Relaxed structures from a DFT study of a regular In-O bond near the interface of Al2O3 on cation-terminated In0.5Ga0.5As(001)

They can include metastable forms and reference structures, such as a clean host or a free molecule. Learned potentials proposed many of the starting structures, and made any amorphous part.

A reaction's end (Al58As48Ga28H4In28O98), relaxed in r2SCAN:
264
Lattice="11.849 0 0 0 11.7451 0 0.4268 0.5867 31.418" pbc="T T T"
In 6.543 5.63 0.023
In 0.477 0.114 0.063
Ga 9.112 3.135 0.103
O 7.895 10.599 0.132
Ga 2.678 3.311 0.243
In 11.446 6.61 0.277
In 6.151 0.067 0.456
Ga 2.928 9.175 0.865
Ga 8.992 9.28 0.853
As 4.401 4.745 1.518
As 7.667 1.815 1.662
As 10.276 4.715 1.665
As 7.553 7.472 1.749
As 1.699 1.671 1.83
As 1.567 7.472 1.833
As 10.568 10.784 1.89
As 4.445 10.636 2.011
In 0.072 3.225 3.125
In 5.945 3.276 3.081
Ga 9.043 0.372 3.229
Ga 3.127 6.088 3.192
Ga 8.905 6.081 3.247
In 6.023 8.97 3.288
In 0.104 9.121 3.322
Ga 3.029 0.356 3.399
As 1.713 4.643 4.638
As 7.661 10.548 4.629
As 4.485 1.807 4.722
As 10.332 1.847 4.718
As 7.543 4.637 4.697
As 4.358 7.598 4.735
As 10.319 7.579 4.68
As 1.709 10.554 4.797
In 6.061 0.255 6.136
In 0.12 6.134 6.121
Ga 8.983 9.083 6.136
In 11.912 0.319 6.168
Ga 3.064 3.227 6.163
Ga 8.946 3.236 6.187
In 6 6.144 6.176
Ga 3.052 9.088 6.231
As 7.616 1.737 7.648
As 1.695 1.764 7.632
As 4.407 4.682 7.649
As 10.347 4.695 7.619
As 1.675 7.607 7.648
As 7.606 7.639 7.62
As 4.444 10.566 7.638
As 10.331 10.555 7.618
Ga 3.059 0.286 9.087
Ga 8.984 0.269 9.104
In 6.015 3.214 9.109
In 11.932 3.219 9.104
Ga 3.049 6.148 9.101
Ga 8.989 6.172 9.071
In 6.014 9.092 9.119
In 11.917 9.088 9.099
As 7.629 4.713 10.547
As 1.673 10.568 10.546
As 4.416 1.744 10.569
As 10.354 1.73 10.578
As 1.668 4.713 10.566
As 4.42 7.595 10.571
As 10.344 7.601 10.578
As 7.619 10.554 10.579
In 6.053 0.315 12.044
Ga 3.037 3.235 11.988
Ga 8.998 3.247 12.004
Ga 3.013 9.063 11.978
Ga 8.966 9.058 12.026
In 11.947 0.266 12.074
In 6.05 6.164 12.064
In 11.943 6.159 12.089
As 4.404 10.518 13.38
As 1.666 1.832 13.485
As 7.643 1.834 13.489
As 4.414 4.671 13.465
As 10.365 4.654 13.548
As 10.317 10.502 13.493
As 7.662 7.598 13.572
As 1.67 7.662 13.552
Ga 3.084 0.299 14.764
Ga 9.006 0.315 14.89
Ga 3.051 6.117 14.92
In 6.004 9.138 14.906
In 5.992 3.246 14.988
In 11.939 3.229 15.104
Ga 9.024 6.082 15.062
In 11.801 9.008 15.061
As 1.604 10.708 16.206
As 4.52 1.549 16.318
As 7.477 10.804 16.306
As 4.484 7.54 16.363
As 10.387 1.597 16.5
As 7.66 4.569 16.533
As 1.757 4.734 16.49
As 10.37 7.461 16.682
H 4.4 10.778 17.09
H 4.854 10.224 17.323
Ga 2.866 9.023 17.4
Ga 8.756 9.145 17.501
Ga 3.072 2.949 17.625
In 6.416 6.466 17.795
In 0.443 0.492 18.026
Ga 8.92 2.861 18.003
O 1.503 7.993 18.169
In 6.117 0.493 18.296
In 0.454 6.194 18.309
O 7.364 8.2 18.382
O 1.635 2.142 18.58
O 7.906 1.54 18.935
O 4.353 3.347 18.94
H 9.692 3.762 19.005
O 2.811 10.014 19.088
O 8.763 10.184 19.131
O 3.403 6.037 19.509
O 4.341 0.716 19.582
Al 1.361 8.988 19.6
O 5.744 10.274 19.695
O 0.752 4.641 19.766
Al 4.609 4.851 19.785
O 6.101 5.842 19.791
Al 7.232 9.323 19.767
O 11.513 9.35 19.845
O 11.686 11.777 19.957
Al 1.176 2.971 20.069
Al 10.214 10.659 20.132
Al 4.053 10.795 20.13
O 11.8 6.971 20.477
Al 4.396 2.257 20.571
Al 8.056 1.493 20.756
O 11.494 2.517 20.819
O 6.305 2.209 20.887
Al 3.132 6.822 20.995
O 2.283 8.32 20.956
O 9.613 0.507 21.122
O 2.628 2.942 21.085
O 7.229 8.223 21.196
Al 0.491 5.529 21.253
Al 11.027 8.356 21.346
O 4.788 4.032 21.371
Al 6.234 6.726 21.36
O 9.616 9.566 21.426
O 8.599 3.114 21.504
Al 11.457 0.86 21.637
O 3.215 10.626 21.792
Al 10.329 3.299 21.947
Al 6.735 3.699 21.904
O 7.382 11.934 21.916
O 2.158 5.67 21.992
O 4.585 6.939 21.986
O 4.336 1.203 22.162
O 10.994 4.921 22.239
O 1.283 0.933 22.385
Al 3.101 4.087 22.435
O 6.96 5.447 22.358
O 9.921 7.404 22.476
Al 8.52 8.566 22.501
O 0.366 9.058 22.529
Al 2.185 9.255 22.471
Al 6.017 1.09 22.602
Al 9.015 11.494 22.808
Al 2.906 12.111 22.813
O 10.897 11.451 23.038
O 11.045 2.323 23.248
O 6.549 2.7 23.351
Al 10.31 6.04 23.493
O 1.638 3.752 23.607
O 2.914 8.105 23.637
O 4.192 4.755 23.695
O 8.576 9.973 23.679
Al 1.078 2.064 23.793
Al 3.838 6.564 23.802
O 7.63 7.693 23.834
Al 11.837 10.23 23.824
O 8.865 1.174 23.948
Al 7.303 5.992 24.045
O 1.823 10.337 24.072
O 8.982 5.18 24.24
O 6.198 0.462 24.371
O 2.833 1.291 24.354
O 11.786 6.366 24.441
Al 7.358 1.781 24.599
Al 1.215 5.11 24.73
O 5.311 6.808 24.737
Al 10.344 1.675 24.896
Al 8.201 8.94 25.102
Al 2.432 8.984 25.101
O 12.124 1.448 25.233
Al 5.068 4.654 25.243
O 6.83 4.784 25.248
O 11.048 9.555 25.241
O 2.663 5.941 25.253
O 6.379 9.543 25.394
O 9.5 7.562 25.556
Al 8.565 4.139 25.71
Al 11.432 7.77 25.708
O 10.265 3.354 25.781
Al 6.103 11.225 25.848
Al 3.723 1.461 25.881
Al 5.423 8.157 25.897
O 4.657 3.026 25.964
O 7.855 2.518 26.069
O 1.274 8.314 26.217
O 3.756 8.755 26.222
O 9.776 0.494 26.27
O 1.064 4.301 26.31
O 4.598 11.8 26.537
O 8.615 9.696 26.7
Al 10.31 10.503 26.702
Al 0.768 1.044 26.842
O 4.562 5.357 26.908
Al 2.649 5.103 27.022
O 2.423 1.487 27.122
Al 11.446 3.662 27.09
Al 9.402 6.646 27.058
O 11.167 6.563 27.054
O 6.596 7.469 27.086
O 12.123 11.171 27.066
O 6.972 12.046 27.203
O 8.752 5.035 27.257
Al 8.485 1.269 27.364
Al 2.625 8.093 27.602
Al 4.887 3.658 27.736
O 11.576 2.065 27.87
O 1.944 6.448 27.986
Al 7.65 8.832 28.038
Al 5.625 6.327 28.132
O 3.133 3.806 28.21
O 10.842 9.447 28.214
O 4.189 7.555 28.414
O 6.074 9.707 28.444
Al 5.44 12.096 28.354
O 4.942 2.085 28.467
O 8.833 2.656 28.539
O 6.297 4.607 28.478
Al 12.134 6.201 28.453
O 8.885 7.458 28.47
Al 12.231 10.412 28.625
Al 8.042 4.211 28.723
O 11.772 4.49 28.688
O 1.979 9.52 28.694
Al 3.108 1.949 28.758
O 9.257 12.039 28.815
O 3.734 11.896 29.146
Al 10.573 1.411 29.226
Al 5.213 8.562 29.437
Al 10.01 8.47 29.464
O 8.453 9.494 29.525
O 6.207 7.111 29.749
O 11.453 7.179 29.683
O 11.765 11.77 29.723
Al 3.043 10.47 29.767
Al 8.095 11.154 29.79
O 6.539 12.023 29.832
O 1.743 2.128 29.917
Al 0.658 3.532 30.021
O 8.347 4.745 30.437
O 10.91 2.674 30.571
O 4.197 9.378 30.592
H 4.147 3.253 30.693
O 1.506 4.649 31.068
O 10.474 8.812 31.184
O 2.153 10.779 31.251

A reaction's end (Al58As48Ga28H4In28O98), relaxed in r2SCAN:
264
Lattice="11.849 0 0 0 11.7451 0 0.4268 0.5867 31.418" pbc="T T T"
In 6.538 5.63 0.022
In 0.467 0.103 0.071
Ga 9.102 3.131 0.104
O 7.893 10.596 0.135
Ga 2.673 3.302 0.244
In 11.436 6.604 0.276
In 6.144 0.059 0.46
Ga 2.92 9.165 0.869
Ga 8.987 9.273 0.857
As 4.397 4.734 1.506
As 7.661 1.807 1.659
As 10.27 4.707 1.661
As 7.549 7.465 1.747
As 1.694 1.661 1.827
As 1.56 7.457 1.828
As 10.563 10.773 1.89
As 4.439 10.625 2.009
In 0.066 3.215 3.122
In 5.938 3.267 3.075
Ga 9.036 0.362 3.225
Ga 3.122 6.071 3.183
Ga 8.9 6.071 3.244
In 6.018 8.959 3.287
In 0.099 9.106 3.318
Ga 3.023 0.344 3.395
As 1.711 4.628 4.629
As 7.657 10.535 4.622
As 4.482 1.794 4.713
As 10.328 1.832 4.71
As 7.538 4.624 4.687
As 4.354 7.577 4.721
As 10.315 7.566 4.673
As 1.706 10.538 4.787
In 6.057 0.242 6.128
In 0.118 6.12 6.111
Ga 8.979 9.07 6.13
In 11.907 0.299 6.157
Ga 3.06 3.209 6.155
Ga 8.94 3.222 6.175
In 5.997 6.129 6.168
Ga 3.047 9.064 6.214
As 1.692 1.742 7.616
As 7.615 1.722 7.634
As 4.407 4.662 7.637
As 10.346 4.676 7.599
As 1.672 7.591 7.635
As 7.604 7.622 7.609
As 4.441 10.538 7.613
As 10.329 10.537 7.61
Ga 3.051 0.245 9.059
Ga 8.985 0.259 9.092
In 6.015 3.196 9.1
In 11.922 3.194 9.086
Ga 3.046 6.126 9.082
Ga 8.993 6.153 9.053
In 6.011 9.077 9.105
In 11.91 9.062 9.091
As 4.421 1.687 10.527
As 1.667 4.682 10.536
As 7.639 4.694 10.528
As 4.414 7.577 10.549
As 1.656 10.552 10.534
As 10.348 1.719 10.573
As 10.346 7.568 10.568
As 7.629 10.534 10.555
Ga 3.029 3.165 11.92
In 6.071 0.292 12.024
Ga 9.001 3.241 12.011
In 6.071 6.165 12.029
Ga 2.992 9.031 11.953
Ga 8.976 9.045 12.009
In 11.93 0.246 12.076
In 11.943 6.11 12.075
As 4.447 4.583 13.34
As 4.407 10.489 13.331
As 1.647 1.833 13.474
As 7.654 1.805 13.485
As 1.647 7.636 13.53
As 7.676 7.595 13.546
As 10.3 10.489 13.496
As 10.365 4.638 13.573
Ga 3.073 6.01 14.742
Ga 3.05 11.988 14.69
Ga 9.019 0.317 14.933
In 5.979 9.098 14.874
In 6.032 3.269 14.951
Ga 9.082 6.152 15.085
In 11.742 8.958 15.074
In 11.826 3.1 15.15
As 1.648 10.624 16.134
As 4.465 1.57 16.217
As 4.512 7.335 16.178
As 7.408 10.783 16.302
As 1.786 4.664 16.369
As 7.742 4.53 16.508
As 10.491 1.373 16.617
As 10.403 7.459 16.776
Ga 3.119 9.023 17.185
Ga 8.726 9.134 17.476
Ga 3.067 2.938 17.589
In 6.444 6.409 17.724
H 4.3 9.873 17.839
Ga 9.024 2.787 17.966
In 6.099 0.688 18.081
O 1.788 8.166 18.229
In 0.882 11.944 18.273
In 1.263 6.157 18.42
O 7.28 8.202 18.35
O 1.687 2.114 18.618
O 7.873 1.56 18.911
O 4.326 3.383 18.924
H 5.139 9.642 18.904
H 9.717 3.712 19
O 8.673 10.171 19.161
O 2.309 10.617 19.409
O 3.252 6.056 19.544
O 4.512 0.698 19.622
Al 1.341 9.12 19.631
O 0.781 4.633 19.812
Al 4.54 4.892 19.781
O 5.987 5.925 19.752
Al 7.238 9.236 19.784
O 11.439 9.329 19.758
O 5.473 9.893 19.815
O 11.616 11.776 20.015
Al 1.175 2.952 20.089
Al 10.166 10.664 20.117
Al 3.848 10.922 20.242
Al 4.429 2.307 20.573
O 12.053 7.066 20.561
Al 8.022 1.505 20.733
O 11.493 2.517 20.842
O 6.31 2.281 20.887
O 2.443 8.501 20.921
O 9.56 0.525 21.141
O 2.63 2.942 21.097
Al 3.097 6.91 21.059
O 7.263 8.188 21.211
Al 0.511 5.545 21.285
Al 11.068 8.38 21.322
O 4.751 4.086 21.356
Al 6.212 6.726 21.352
O 9.631 9.582 21.438
O 8.596 3.129 21.506
Al 11.429 0.857 21.657
Al 10.324 3.313 21.944
Al 6.786 3.714 21.918
O 7.319 11.934 21.886
O 2.181 5.704 22.041
O 4.579 6.941 21.991
O 3.298 10.702 21.966
O 4.326 1.295 22.171
O 10.983 4.942 22.22
O 6.961 5.462 22.345
O 1.268 0.95 22.417
Al 3.107 4.098 22.442
O 9.964 7.418 22.454
Al 8.553 8.569 22.507
O 0.399 9.155 22.468
Al 2.216 9.329 22.507
Al 6 1.117 22.617
Al 8.983 11.51 22.805
Al 2.913 0.464 22.865
O 10.866 11.482 23.072
O 11.02 2.352 23.267
O 6.546 2.72 23.361
Al 10.307 6.052 23.49
O 1.617 3.776 23.6
O 2.895 8.108 23.637
O 4.193 4.748 23.714
O 8.559 9.984 23.675
Al 1.035 2.1 23.806
Al 3.824 6.559 23.821
O 7.654 7.697 23.831
Al 11.829 10.254 23.826
O 8.83 1.183 23.948
Al 7.288 6.007 24.046
O 1.793 10.332 24.133
O 8.975 5.189 24.231
O 6.17 0.479 24.374
O 2.821 1.345 24.393
O 11.78 6.376 24.442
Al 7.335 1.794 24.618
Al 1.207 5.125 24.737
O 5.319 6.824 24.72
Al 10.321 1.673 24.898
Al 8.192 8.949 25.102
Al 2.409 8.969 25.119
O 12.105 1.459 25.243
O 6.828 4.791 25.244
O 11.034 9.551 25.23
Al 5.073 4.633 25.252
O 2.656 5.954 25.259
O 6.369 9.548 25.388
O 9.493 7.566 25.564
Al 8.563 4.147 25.709
Al 11.418 7.772 25.72
O 10.255 3.36 25.786
Al 6.089 11.228 25.849
Al 3.718 1.467 25.916
Al 5.414 8.161 25.896
O 4.672 3.015 25.981
O 7.847 2.53 26.079
O 1.256 8.303 26.239
O 3.743 8.739 26.227
O 9.759 0.494 26.265
O 1.061 4.301 26.31
O 4.585 11.791 26.546
O 8.604 9.701 26.699
Al 10.299 10.504 26.699
Al 0.758 1.043 26.847
O 4.558 5.354 26.904
Al 2.645 5.1 27.03
O 2.411 1.484 27.143
Al 11.441 3.659 27.092
O 11.156 6.549 27.055
Al 9.393 6.645 27.063
O 6.585 7.471 27.083
O 12.108 11.169 27.063
O 6.961 12.051 27.197
O 8.737 5.038 27.259
Al 8.475 1.273 27.37
Al 2.616 8.085 27.615
Al 4.884 3.655 27.751
O 11.563 2.062 27.871
O 1.937 6.44 27.995
Al 7.639 8.834 28.038
Al 5.618 6.329 28.134
O 3.131 3.804 28.215
O 10.832 9.441 28.207
O 4.181 7.548 28.422
O 6.059 9.71 28.437
Al 5.434 12.084 28.362
O 4.934 2.076 28.472
O 8.816 2.655 28.545
O 6.287 4.609 28.485
Al 12.124 6.195 28.455
O 8.873 7.459 28.47
Al 12.222 10.406 28.621
Al 8.032 4.212 28.727
O 11.767 4.483 28.69
O 1.971 9.517 28.696
Al 3.102 1.944 28.776
O 9.253 12.038 28.813
Al 10.573 1.403 29.232
O 3.729 11.891 29.157
Al 5.206 8.562 29.438
Al 10 8.468 29.463
O 8.443 9.496 29.522
O 6.209 7.117 29.745
O 11.442 7.177 29.68
O 11.761 11.762 29.721
Al 3.033 10.466 29.774
Al 8.096 11.155 29.796
O 6.538 12.018 29.833
O 1.73 2.121 29.921
Al 0.649 3.526 30.029
O 8.341 4.746 30.437
O 10.901 2.668 30.573
O 4.189 9.373 30.592
H 4.131 3.231 30.687
O 1.502 4.644 31.068
O 10.467 8.811 31.18
O 2.143 10.769 31.257

A reaction's end (Al58As48Ga28H4In28O98), relaxed in r2SCAN:
264
Lattice="11.849 0 0 0 11.7451 0 0.4268 0.5867 31.418" pbc="T T T"
In 6.546 5.631 0.024
In 0.484 0.111 0.064
Ga 9.115 3.135 0.105
O 7.888 10.591 0.141
Ga 2.68 3.316 0.248
In 11.451 6.607 0.28
In 6.151 0.068 0.463
Ga 2.932 9.173 0.866
Ga 8.995 9.278 0.856
As 4.4 4.755 1.52
As 7.666 1.819 1.664
As 10.275 4.718 1.667
As 1.698 1.675 1.831
As 1.566 7.476 1.838
As 7.551 7.475 1.751
As 10.566 10.79 1.888
As 4.44 10.642 2.013
In 0.072 3.232 3.124
In 5.943 3.284 3.078
Ga 9.041 0.379 3.228
Ga 3.127 6.096 3.196
Ga 8.904 6.087 3.247
In 6.022 8.977 3.287
In 0.103 9.129 3.319
Ga 3.026 0.363 3.4
As 1.708 4.653 4.638
As 7.655 10.56 4.628
As 4.48 1.819 4.719
As 10.328 1.858 4.716
As 7.538 4.647 4.695
As 4.354 7.612 4.735
As 10.314 7.59 4.676
As 1.703 10.565 4.796
In 6.057 0.271 6.132
In 0.115 6.148 6.117
Ga 8.979 9.096 6.132
In 11.907 0.331 6.164
Ga 3.059 3.239 6.159
Ga 8.941 3.251 6.184
In 5.997 6.158 6.171
Ga 3.047 9.103 6.229
As 1.687 1.78 7.627
As 7.608 1.758 7.644
As 4.401 4.699 7.643
As 10.337 4.715 7.617
As 1.665 7.626 7.643
As 7.6 7.655 7.615
As 4.435 10.589 7.634
As 10.323 10.571 7.613
Ga 3.049 0.307 9.085
Ga 8.975 0.29 9.093
In 6.012 3.242 9.106
In 11.925 3.238 9.095
Ga 3.041 6.166 9.088
Ga 8.981 6.194 9.071
In 6.01 9.115 9.106
In 11.907 9.107 9.094
As 1.655 10.593 10.543
As 4.407 1.775 10.561
As 10.339 1.755 10.566
As 1.656 4.738 10.554
As 7.618 4.743 10.553
As 4.411 7.619 10.551
As 10.33 7.629 10.579
As 7.614 10.576 10.568
In 6.046 0.341 12.021
Ga 3.03 3.269 11.976
Ga 8.992 3.271 12
Ga 2.998 9.076 11.957
Ga 8.956 9.094 12.03
In 11.92 0.291 12.068
In 6.045 6.217 12.059
In 11.929 6.177 12.078
As 4.4 10.532 13.346
As 4.391 4.734 13.449
As 7.635 1.847 13.476
As 1.651 1.863 13.46
As 10.354 4.679 13.544
As 1.652 7.687 13.536
As 10.296 10.54 13.508
As 7.64 7.659 13.581
Ga 3.038 0.278 14.701
Ga 8.978 0.344 14.921
In 5.991 3.301 14.922
Ga 3.037 6.176 14.929
In 5.987 9.212 14.933
Ga 9.012 6.132 15.039
In 11.938 3.251 15.097
In 11.795 9.032 15.051
As 4.429 1.631 16.205
As 1.602 10.73 16.192
As 4.475 7.609 16.37
As 7.438 10.854 16.363
As 10.384 1.645 16.506
As 7.644 4.607 16.484
As 1.743 4.771 16.494
As 10.37 7.48 16.661
Ga 2.873 9.081 17.414
Ga 8.725 9.119 17.493
Ga 3.036 2.981 17.624
In 6.342 6.426 17.781
In 0.424 0.49 18.017
Ga 8.973 3.023 17.981
In 6.071 0.845 18.104
O 1.522 7.997 18.151
In 0.441 6.208 18.328
O 7.362 8.114 18.331
O 1.642 2.119 18.583
O 7.9 1.774 18.888
O 4.375 3.262 18.934
H 9.791 3.953 18.92
O 2.742 10.072 19.071
O 8.746 10.051 19.153
O 3.42 5.966 19.494
H 7.375 11.478 19.516
O 4.496 0.598 19.605
Al 1.357 8.985 19.587
O 0.761 4.612 19.764
Al 4.62 4.778 19.79
O 6.109 5.771 19.787
Al 7.149 9.145 19.763
O 11.504 9.306 19.834
O 5.53 9.763 19.878
O 11.668 11.735 19.939
H 6.785 11.487 19.99
Al 1.176 2.943 20.075
Al 10.196 10.599 20.129
Al 4.064 10.673 20.14
O 11.804 6.936 20.468
Al 4.409 2.178 20.59
Al 8.046 1.505 20.741
O 11.486 2.484 20.815
O 6.307 2.185 20.902
O 2.299 8.292 20.923
Al 3.152 6.791 20.965
O 9.579 0.472 21.079
O 2.636 2.896 21.078
O 7.318 8.086 21.197
Al 0.504 5.499 21.252
Al 11.035 8.322 21.346
O 4.784 3.982 21.381
Al 6.24 6.665 21.357
O 9.641 9.533 21.449
O 8.604 3.1 21.513
Al 11.453 0.819 21.609
O 3.186 10.6 21.788
Al 6.737 3.669 21.925
Al 10.334 3.276 21.955
O 2.174 5.643 21.976
O 4.592 6.893 21.978
O 7.388 11.959 21.99
O 4.33 1.16 22.177
O 11.008 4.894 22.241
O 1.272 0.911 22.383
Al 3.111 4.055 22.431
O 6.955 5.406 22.38
O 9.951 7.373 22.494
Al 8.545 8.525 22.51
O 0.38 9.032 22.517
Al 2.193 9.219 22.453
Al 6.003 1.072 22.653
Al 9.007 11.483 22.817
Al 2.886 12.066 22.826
O 10.893 11.431 23.008
O 11.045 2.316 23.263
O 6.545 2.682 23.377
Al 10.325 6.006 23.503
O 1.644 3.73 23.601
O 2.919 8.08 23.626
O 4.197 4.727 23.696
O 8.582 9.951 23.679
Al 1.069 2.044 23.788
Al 3.849 6.538 23.787
Al 11.84 10.214 23.805
O 7.646 7.672 23.852
O 8.879 1.157 23.972
Al 7.304 5.974 24.057
O 1.827 10.32 24.061
O 8.987 5.162 24.251
O 6.191 0.457 24.411
O 2.829 1.263 24.36
O 11.797 6.34 24.449
Al 7.369 1.764 24.618
Al 1.227 5.087 24.731
O 5.32 6.788 24.727
Al 10.349 1.673 24.915
Al 8.207 8.928 25.105
Al 2.437 8.964 25.088
O 12.126 1.434 25.238
Al 5.071 4.633 25.245
O 11.058 9.548 25.232
O 6.833 4.769 25.263
O 2.674 5.922 25.251
O 6.384 9.531 25.4
O 9.514 7.556 25.566
Al 8.569 4.129 25.723
Al 11.439 7.757 25.707
O 10.272 3.348 25.796
Al 3.724 1.443 25.886
Al 5.43 8.139 25.888
Al 6.105 11.207 25.878
O 4.656 3.009 25.973
O 7.863 2.507 26.086
O 1.28 8.302 26.21
O 3.762 8.738 26.211
O 1.074 4.285 26.314
O 9.784 12.232 26.291
O 4.599 11.787 26.562
O 8.622 9.69 26.702
Al 10.32 10.493 26.699
Al 0.772 1.036 26.848
O 4.568 5.346 26.91
Al 2.656 5.094 27.023
O 2.426 1.48 27.13
Al 11.456 3.656 27.099
Al 9.413 6.639 27.066
O 11.177 6.553 27.059
O 6.601 7.458 27.084
O 12.131 11.16 27.067
O 6.977 12.037 27.224
O 8.757 5.03 27.266
Al 8.49 1.261 27.382
Al 2.632 8.085 27.596
Al 4.891 3.651 27.742
O 11.583 2.058 27.879
O 1.952 6.441 27.985
Al 7.656 8.824 28.04
Al 5.629 6.32 28.132
O 3.137 3.801 28.217
O 10.846 9.441 28.216
O 4.194 7.55 28.412
O 6.081 9.699 28.446
Al 5.438 12.095 28.367
O 4.945 2.082 28.483
O 6.3 4.601 28.484
Al 12.143 6.198 28.458
O 8.891 7.452 28.475
O 8.839 2.653 28.553
Al 12.236 10.405 28.626
Al 8.045 4.207 28.73
O 11.78 4.487 28.695
O 1.985 9.512 28.692
Al 3.11 1.946 28.764
O 9.257 12.038 28.837
Al 10.578 1.407 29.234
O 3.733 11.894 29.159
Al 5.215 8.555 29.436
Al 10.014 8.467 29.467
O 8.457 9.489 29.529
O 6.21 7.105 29.75
O 11.462 7.178 29.686
O 11.773 11.765 29.724
Al 3.044 10.463 29.768
Al 8.091 11.146 29.798
O 6.535 12.014 29.844
O 1.748 2.128 29.927
Al 0.662 3.531 30.03
O 8.349 4.745 30.443
O 10.915 2.672 30.579
O 4.2 9.371 30.593
H 4.153 3.26 30.7
O 1.508 4.654 31.074
O 10.477 8.809 31.188
O 2.152 10.77 31.253
